formula, symmetry, system, functional, remark, result
YScIn2N4, P21/m, "(010) surface, 5.0 Å film", HSE06, -, ionization energy 4.4 eV
NaCdAs, F-43m, "(110) surface, 18.4 Å film", r2SCAN+rVV10, -, surface energy 0.5 J/m2
ordered CuAlSTe0.5Se0.5, No. 6, -, HSE06, -, energy of mixing from CuAlSTe and CuAlSSe in the Ama2 structure 3.487 meV/atom
Ca2MnSbO6, No. 12, -, r2SCAN+rVV10, not the ground state, largest spin moment on one atom 3.427 μB
VTa3NbC5, No. 160, -, PBEsol, -, density of states within about 0.4 eV of the Fermi level 0.377 states/eV per atom
CaLaIr, No. 62, "neutral iridium-site vacancy (V_Ir), 24-atom supercell, referenced to the pure elements", PBEsol, -, formation energy 1.6 eV
SnGeTe3, No. 162, "neutral tellurium on the tin site (Te_Sn), 30-atom supercell", rVV10, -, density of states within about 0.4 eV of the Fermi level 0.371 states/eV per atom
ScAg2Zn, P4mm, "(110) surface, 4.7 Å film", PET-OMAD-S (machine-learned potential), -, surface energy 1.1 J/m2
IrCo2Ni, P4/mmm, -, PBEsol+DMFT, -, largest lasting moment of a d shell in the paramagnet 0.887 μB; largest instantaneous moment of a d shell 1.671 μB
Nb5Cr4Fe(110) surface, No. 123, 8.6 Å thick layer, HSE06, -, net magnetic moment 0.8 μB/atom
MnAu3, No. 194, -, r²SCAN, not the ground state, volume 17 Å³/atom
InB4Sb5, No. 8, "aluminum dopant on a boron site (Al_B) (site 2 of 2), 1 out of 12", r²SCAN, -, density of states within about 0.4 eV of the Fermi level 0.079 states/eV per atom
TiGaAl, I41/amd, "(001) surface, 18.0 Å film", PBEsol, -, theoretical band gap 0.0 eV
GdCoSi3, No. 107, -, PBEsol, -, density of states within about 0.4 eV of the Fermi level 0.364 states/eV per atom; spin polarisation near the Fermi level -13.23 %; largest spin moment on one atom 6.917 μB
ScHfIr2, -, "(100) film, about 9 Å thick ({110} on the underlying cubic axes), with Rh for the outermost Ir", PBEsol, doubtful, density of states within about 0.2 eV of the Fermi level 0.605 states/eV per atom
SbP5(001) surface, No. 11, 5.4 Å thick layer, r2SCAN+SOC, -, ionization energy 5.2 eV
B2 TiRu, No. 221, "rhodium dopant on a titanium site (Rh_Ti), 1 out of 16", PBEsol, -, density of states within about 0.4 eV of the Fermi level 0.451 states/eV per atom
InAgCu6Ni4Sn4, No. 12, -, PET-OMat-S (machine-learned potential), -, formation energy 0.0 eV/atom
Y7Ga3N2, No. 10, "aluminum dopant on a gallium site (Al_Ga) (16-fold site), 1 out of 6", PBEsol, -, substitution energy 0.3 eV
Pt7Al, No. 225, "gallium dopant on an aluminum site (Ga_Al), 1 out of 4", HSE06, -, density of states within about 0.4 eV of the Fermi level 0.763 states/eV per atom
Ti4Ru(10-10) surface, No. 166, 8.9 Å thick layer, r²SCAN, -, mean distance to the nearest neighbour 2.541 Å; distance between the film's outermost nuclei 7.983 Å; shortest distance between two atoms 2.329 Å
Sr2MgAg(110) surface, No. 123, 5.5 Å thick layer, r²SCAN, -, surface energy 0.5 J/m2
WRh3(100) surface, No. 139, 9.5 Å thick layer, r²SCAN, -, work function 4.9 eV
HgMg2ZnTe4, Pmm2, -, PBEsol, -, mean electron effective mass 0.10 m_e
Nb2IrAl3(10-10) surface, No. 194, 13.4 Å thick layer, PBEsol, -, surface energy 2.0 J/m2
SrPdSi3, I4mm, "As substituting for Si (5-fold site), 1 in 27", r2SCAN+SOC, -, density of states within about 0.4 eV of the Fermi level 0.309 states/eV per atom
Sr2AgGa, No. 123, "neutral silver on the gallium site (Ag_Ga), 32-atom supercell, referenced to the pure elements", PBEsol, -, formation energy 0.2 eV
Y5Sc3As8, No. 166, "neutral yttrium on the scandium site (Y_Sc), 32-atom supercell", mBEEF, -, theoretical gap between filled and empty levels 0.000 eV
HfTi2Te6, -, "neutral titanium-site vacancy (V_Ti) in a sheet, 36-atom supercell", r²SCAN, -, work function 5.5 eV
Te2SeSO8, Cm, -, SevenNet-0 (machine-learned potential), -, volume 17 Å³/atom
SrWO4, No. 15, "lead dopant on a strontium site (Pb_Sr), 1 out of 4", optPBE-vdW, doubtful: it includes the strain energy of another functional's geometry, substitution energy 4.6 eV
PbO2, -, "(010) thin film, around 15 angstroms thick, outermost oxygen swapped out for selenium", PBEsol, -, density of states within about 0.2 eV of the Fermi level 0.139 states/eV per atom